Calculated properties

Within r²SCAN, an O atom (bonded to 2 In and 1 Zn; to 2 In and 2 Zn without the defect; 3.18 Å from the defect) at an O vacancy (charge +2; the missing O was bonded to 2 In and 1 Zn; nearest metals Zn at 2.0 Å, In at 2.0 Å, In at 2.6 Å, Ga at 3.1 Å and Ga at 3.2 Å) in amorphous InGaZnO4 (cooled at 270 K/ps) (remark: such values missed their lab check; a learned potential made the glass) is found to have a ¹⁷O C_Q of 5.77 MHz and a quadrupolar asymmetry parameter ηQ of 0.38.